Simulation summary

compound	method	valence offset (film less substrate) [eV]	conduction offset (film less substrate) [eV]
Cu2CdSnTe4(101)/Sn2S3(101)	r²SCAN+rVV10 with HSE06 band edges	0.471	-0.241
CaZrO3(010)/tetragonal BaTiO3(100)	r²SCAN+rVV10 with HSE06 band edges	-0.530	1.82
HfSe2(0001)/InP(110)	r²SCAN+rVV10 with HSE06 band edges	-0.226	-0.609
Ar(110)/CaPtO3(110)	r²SCAN+rVV10 with HSE06 band edges	-4.86	2.44
InSe(0001) [P-6m2]/Zn3Mo2O9(001)	r²SCAN+rVV10 with HSE06 band edges	1.33	-1.97
P42/mnm MnO2(100) on Fm-3m Cs2SnCl6(110)	r²SCAN+rVV10 with HSE06 band edges	-0.0867	-2.23
Ba2PbO4(001)/Bi12SiO20(100)	r²SCAN+rVV10 with HSE06 band edges	-0.313	-1.27
Sb2S3(100)/GeSe(001)	r²SCAN+rVV10 with HSE06 band edges	-0.725	-0.272
PtS(101)/CsPbF3(110), lattice match 3	r²SCAN+rVV10 with HSE06 band edges	-0.138	-1.33
SrS(100)/SrAs(10-10)	r²SCAN+rVV10 with HSE06 band edges	-1.85	0.998
I-42d CdSiAs2(110) on Amm2 BaTiO3(010)	r²SCAN+rVV10 with HSE06 band edges	3.36	1.30
PbI2(0001) [4H polytype]/CuGaSe2(110)	r²SCAN+rVV10 with HSE06 band edges	-0.983	-0.148
P-3m1 Hf2N2S(0001) on Pn-3m Cu2O(111)	r²SCAN+rVV10 with HSE06 band edges	-0.311	-0.514
InVO4(010)/Y2SiO5(20-1)	r²SCAN+rVV10 with HSE06 band edges	-0.421	-2.33
F-43m CdS(111)A on P63/mmc Li3As(0001)	r²SCAN+rVV10 with HSE06 band edges	-1.73	-0.702
I-42d AgInS2(101) on P2/c ScTaO4(010)	r²SCAN+rVV10 with HSE06 band edges	2.33	-2.01